DFT results

r2SCAN+rVV10 gives a slab model of the orthorhombic Pca21 Hf0.5Zr0.5O2 (011) surface (free-standing, 8 cation layers) (polarization along c, Hf and Zr on alternating planes, (1×2) surface cell of 75 Å² with 3 OH⁻ bound to the positive side and 3 H⁺ to the negative side) (remark: not checked against measurements; it may have no barrier to the lower form; only metastable) an effective coordination number in cation layer 7 (counted from the polarization's positive face) of 6.5 and an effective coordination number in cation layer 8 (counted from the polarization's positive face) of 5.3.